At the DD-PBE0 on HSE06 geometries level, F replacing O neighboring an O vacancy defect in o-HfO₂ (Pca2₁, orthorhombic) (charge 0, spin 1/2, on the O site with 3 Hf at a mean 2.10 Å and the O site with 4 Hf at a mean 2.18 Å, about C1 symmetry, nucleus: Hf with 7 O at 2.03 to 2.26 Å, 5.9 Å from the atom with the most spin) (remark: hardly checked against measurements for such a metal; the electron may be partly the host's own; the orbital term is left out, and may be large; the isotropic part lacks core polarization) shows an isotropic ¹⁷⁷Hf hyperfine coupling a of 9.33 MHz and an axial ¹⁷⁷Hf hyperfine coupling b (A∥ = a + 2b) of 0.43 MHz.